Computed values

Within MACE-MPA-0 (machine-learned potential), a W-on-Cu substitution (WCu) in CuBC4N4 in P-43m, #215 (1 in 4) is found to have a substitution energy E_sub of 2.09 eV. Within SevenNet-l3i5 (machine-learned potential), a Sb-on-Sn substitution (SbSn) in ordered Sr0.5Ca0.5Ni2Sn in P-6m2, #187 (1 in 8) is found to have a substitution energy E_sub of -0.30 eV. Within r2SCAN+SOC, a Sr-on-Ba substitution (SrBa) in BaPtGa2 in R-3m, #166 (1 in 8) (remark: doubtful: it includes the strain energy of another functional's geometry) is found to have a substitution energy E_sub of 0.07 eV. Within rVV10, a Se-on-Bi substitution (SeBi) (site 3 of 4) in BiBr in P-1, #2 (1 in 16) is found to have a substitution energy E_sub of -0.15 eV. Within rev-vdW-DF2, a Si-on-Ga substitution (SiGa) (site 4 of 4) in Sc2TiGa9 in P4/mmm, #123 (1 in 18) (remark: doubtful: it includes the strain energy of another functional's geometry) is found to have a substitution energy E_sub of 0.50 eV. Mn substituting for Zn in MgZnO2 in I-42d (under +0.75% of biaxial strain in the (001) plane, 1 in 8) was studied in vdW-DF (remark: doubtful: it includes the strain energy of another functional's geometry), where its substitution energy E_sub equals 0.13 eV. Sb substituting for Te (9-fold site) in WSnS2Te2 in Cm (1 in 12) was studied in r2SCAN+rVV10 (remark: doubtful), where its substitution energy E_sub equals 0.28 eV. Within r2SCAN+SOC, a Ga-on-Zn substitution (GaZn) in La13Zn2 in P-1, #2 (1 in 4) (remark: doubtful: it includes the strain energy of another functional's geometry) is found to have a substitution energy E_sub of -0.62 eV. Within r²SCAN, an As-on-P substitution (AsP) (3-fold site) in Ba3Cu4P4 in P-3m1, #164 (1 in 12) is found to have a substitution energy E_sub of 0.01 eV. A Cl-on-S substitution (ClS) in BaLa2S4 in I-42d, #122 (1 in 16) was studied in PBEsol, where its substitution energy E_sub equals 0.39 eV. Li substituting for Na (site 1 of 2) in Na2MnSiO4 in Pc (1 in 8) was studied in r2SCAN+rVV10, where its substitution energy E_sub equals -0.31 eV. A Ga-on-Mg substitution (GaMg) in Mg2ZrO4 in I4_1/amd, #141 (1 in 8) was studied in PET-OMat-S (machine-learned potential), where its substitution energy E_sub equals 2.84 eV. A Sc-on-Hf substitution (ScHf) in HfPtNiZn in I-4m2, #119 (1 in 8) was studied in optPBE-vdW (remark: doubtful: it includes the strain energy of another functional's geometry), where its substitution energy E_sub equals -0.28 eV. A Pb-on-Sb substitution (PbSb) in Ti4AuSbN2 in P-6m2, #187 (1 in 4) was studied in r²SCAN, where its substitution energy E_sub equals 0.41 eV. Within PBEsol, a Sc-on-Ca substitution (ScCa) in CaMgNiGe2 in I-4m2, #119 (1 in 5) is found to have a substitution energy E_sub of -0.11 eV. Within HSE06, Y substituting for Zr in MgZrNb2O8 in P2 (1 in 4) is found to have a substitution energy E_sub of 2.95 eV. O substituting for S (site 1 of 2) in Ag2HgSnS3Se in Cm (1 in 12) was studied in HSE06, where its substitution energy E_sub equals -0.19 eV. A Cs-on-K substitution (CsK) in ordered K0.5Na0.5CdSb in P-3m1, #164 (1 in 4) was studied in MACE-MPA-0 (machine-learned potential), where its substitution energy E_sub equals -0.01 eV. Within PBEsol, a S-on-As substitution (SAs) in chalcopyrite CdSnAs2 (1 in 20) (remark: doubtful) is found to have a substitution energy E_sub of -0.40 eV. A Bi-on-Sb substitution (BiSb) in GaAl2P2Sb in Imm2, #44 (1 in 5) was studied in r2SCAN+SOC (remark: doubtful: it includes the strain energy of another functional's geometry), where its substitution energy E_sub equals 0.77 eV. Within HSE06, a Si-on-N substitution (SiN) in Zr2N2Se in P6_3/mmc, #194 (1 in 16) (remark: doubtful: it includes the strain energy of another functional's geometry) is found to have a substitution energy E_sub of 6.80 eV. A Mo-on-Hf substitution (MoHf) (3-fold site) in Hf3C2Si in P6_3/mmc, #194 (1 in 18) was studied in MS0 (remark: doubtful: it includes the strain energy of another functional's geometry), where its substitution energy E_sub equals 1.69 eV. Within MACE-MPA-0 (machine-learned potential), an Au-on-Rh substitution (AuRh) in Ru2RhAl3 in P4/mmm, #123 (1 in 4) is found to have a substitution energy E_sub of 1.21 eV. A Fe-on-Mo substitution (FeMo) in MoP in P3m1, #156 (1 in 18) was studied in MACE-MPA-0 (machine-learned potential), where its substitution energy E_sub equals 0.94 eV.